crystal  symmetry  theory  density [g/cm³]  cohesive energy [eV/atom]  lab value
magnesium metagermanate  R32  r2SCAN  5.02  5.10  MgGeO3 (ilmenite, R-3): density 4.97 g/cm³